[r2SCAN+rVV10] otherwise bare amorphous InGaZnO4 slab carrying 3.4 adsorbed HBr per nm², 1.16 nm² supercell (remark: a rebuilt layer, which a real surface needn't reach; from a provisional projection; one patch of a glass that a learned potential made): mean ICOHP of the intact Zn–O back bonds before modification, for surface Zn bonded to 1 Br of the added atoms = -2.01 eV, final-state average ICOHP of the unbroken back bonds to O of surface Zn atoms having 1 added Br neighbors = -1.82 eV